Compound & Symmetry & Functional & Birefringence & Real part of the refractive index \\
\hline
Mg2SiSe4 & Pnma & HSE06, of the electrons alone, at long wavelengths & 0.119 & 2.329 \\
ScSbTe3 & R3m & r2SCAN, of the electrons alone, at long wavelengths & 0.770 & 4.228 \\